DFT results

Q: What does PBEsol on HSE06 geometries give for the mean line of the regular Ga atoms inside the Al0.25Ga0.75As in a stack of fully strained Al0.25Ga0.75As on (001) GaAs (remark: one small model of the interface; the alloy is an ordered stand-in)?
A: The spread (standard deviation) of initial-state 2p core-level shifts among gallium atoms is 0.00 eV.

Task: estimate the PBEsol on HSE06 geometries result for the mean line of the regular Ga atoms inside the GaN in a stack of pseudomorphic Al0.25Ga0.75N on GaN(0001) (remark: one small model of the interface; the alloy is an ordered stand-in).
Answer: spread (standard deviation) of initial-state 2p core-level shifts among gallium atoms 0.02 eV

Task: estimate the PBEsol on HSE06 geometries result for the mean line of the regular Ga atoms inside the In0.5Ga0.5As in a stack of Al2O3 on cation-terminated In0.5Ga0.5As(001) (remark: one small model of the interface; the alloy is an ordered stand-in).
Answer: spread (standard deviation) of initial-state 2p core-level shifts among gallium atoms 0.04 eV